First-principles data

Task: estimate the transition-state theory on HSE06//r²SCAN+rVV10 with r²SCAN+rVV10's prefactor result for a single Na atom adsorbed on monolayer MoS₂ (remark: the same calculation in r2SCAN+rVV10 missed its lab check on barriers; the program warned about an electronic state).
Answer: rate constant k_hop(25 °C) per path, easiest direction 3.2e+10 s⁻¹ and rate constant k_hop(100 °C) per path, easiest direction 7.7e+10 s⁻¹

Q: What does r2SCAN meta-GGA give for B bound to the Si vacancy in cobalt monosilicide (CoSi) in P2₁3 (7 Co and 6 Si around the boron atom)?
A: The minimum B-Co distance is 2.18 Å, the minimum B-Si distance is 2.66 Å and the B–vacancy distance (vacancy on the nearest ideal Si site) is 0.08 Å.